Computed values

hybrid DFT (HSE06) predicts that AgBe2Au3O8 in P21/m has a computed smallest direct gap of 2.32 eV and a computed E_gap with SO coupling of 2.19 eV.
RPBE predicts that Ni4GaAl3(110) in Im-3m (remark: on the NiAl side of (110), next to Ni) has a dissociative adsorption barrier of gas-phase H2 (RPBE) of 0.49 eV and a RPBE transition-state energy for H2 dissociation of 0.49 eV.
r2SCAN+rVV10 predicts that Ge3MoTe3O2F16 in C2 has a computed electronic band gap of 2.10 eV.
DFT (r2SCAN) gives the (101) surface of Sc2ZrTaReOs3 in Pmm2 a surface energy γ of 2.78 J/m^2.